Computed values

hydroxylated rutile SnO₂(110), 4.7 OH_t and 4.7 OH_b per nm², N atom (in H3N2; bonded to H and N, and to Sn of the surface; accepting 2 H bonds from O) of the adsorbed product of the step OH* + N2H4 → NHNH2* + H2O, surface concentration Γ = 0.78 nm⁻² by r2SCAN+rVV10 (remark: the product may have lower forms) -> d(N–H) 1.02 Å, N-N bond distance 1.45 Å, N–Sn bond length to the surface 2.11 Å, shortest H···acceptor distance among hydrogen bonds accepted from O 2.07 Å, z coordinate relative to the highest non-hydrogen atom of the slab without adsorbate 0.2 Å
OH- and H-passivated Si(100)-2×1 (one of each per dimer, OH lining one side of the row and H the other), N atom (in a molecule with no bond to the surface; bonded to 2 H and C; accepting an H bond from O, donating an H bond to O) of intact adsorbed BuNH2, surface concentration Γ = 0.85 nm⁻² by r2SCAN+rVV10 (remark: the surface is metastable, as it has a lower form) -> d(N–H) 1.02 Å, d(N–C) 1.47 Å, H···A hydrogen-bond length (accepted from O) 1.59 Å, H···O distance as donor D in D–H···O 2.03 Å, z coordinate relative to the highest non-hydrogen atom of the slab without adsorbate 0.7 Å
clean AlN(101̄0), surface N atom (bonded to H and 3 Al; level with the adsorbate-free surface's top heavy atom) beside reacted AsH3 (split into AsH2 (on Al) and H (on N)), surface concentration Γ = 1.08 nm⁻² by r2SCAN+rVV10 (remark: other products may be lower) -> d(N–H) 1.02 Å, smallest bond length d(N–Al) 1.85 Å, longest N-Al bond distance 1.95 Å
amorphous Si3N4 with 4.3 F and 4.3 NH per nm², N atom (bonded to 2 H and C, and to Si of the surface; donating an H bond to N) of intact adsorbed aniline, coverage 0.86 per nm² by r2SCAN+rVV10 (remark: one small patch, and a learned potential made the glass; the surface is metastable, as it has a lower form) -> d(N–H) 1.02 Å, d(N–C) 1.44 Å, N–Si bond length to the surface 2.12 Å, H···N distance as donor D in D–H···N 2.04 Å, z coordinate relative to the highest non-hydrogen atom of the slab without adsorbate 0.2 Å
hydroxylated monoclinic HfO2(001), with 7.6 bridging OH per nm², N atom (bonded to H and 2 C, and to Hf of the surface) of intact adsorbed HNMe2, coverage 0.95 per nm² by r2SCAN+rVV10 -> d(N–H) 1.02 Å, smallest bond length d(N–C) 1.47 Å, longest N-C bond distance 1.48 Å, N–Hf bond length to the surface 2.46 Å, z coordinate relative to the highest non-hydrogen atom of the slab without adsorbate 1.3 Å